Computed values

With r2SCAN, we obtain for F trapped at a vacancy of B in HfB2 [P6/mmm] (F next to 3 Hf and 4 B) a lowest of the three local vibrational mode energies of F (host atoms fixed) of 46 meV, a second-lowest of the three local vibrational mode energies of F (host atoms fixed) of 71 meV and a highest of the three localised-mode energies of fluorine (frozen host) of 71 meV.
Calculations on interstitial F diffusion in niobium(III) nitride (NbN) [#187] (at the highest saddle for diffusion along [001], F next to 3 N and 6 Nb) with r2SCAN yield a lower vibrational energy ħω of F perpendicular to the migration path (host atoms fixed) of 77 meV and a higher F vibrational frequency ħω normal to the jump path in a rigid host lattice of 77 meV.
With r2SCAN, we obtain for F migration by the interstitial mechanism in Zr [P63/mmc] (at the highest saddle for diffusion in three dimensions, F next to 4 Zr) a lower vibrational energy ħω of F perpendicular to the migration path (host atoms fixed) of 49 meV and a higher F vibrational frequency ħω normal to the jump path in a rigid host lattice of 50 meV.